DFT-PBEsol gives Ru$_{2}$ScBa$_{3}$O$_{9}$ [P$\bar{3}$m1] a net magnetization of 0.00 Bohr magnetons per atom.

DFT-PBEsol predicts that SnCuNa$_{2}$Cl$_{6}$ [R3] (under an applied pressure of 1 GPa) has a V/N of 22.8 Å3/atom.

DFT-PBEsol gives SnCoNi$_{4}$ [C2/m] a N(E) within ~0.2 eV of E$_{F}$ of 1.137 states/eV per atom, a spin polarisation in the vicinity of the Fermi level of -56.13 % and a maximum spin magnetic moment on a single atom of 1.367 Bohr magnetons.

DD-RSH-CAM predicts that LiNbO3-type zinc metagermanate [R3c] has a calculated lowest direct band-gap energy E$_{dir}$ of 4.916 eV and a median energy of optical transitions of 13.35 eV.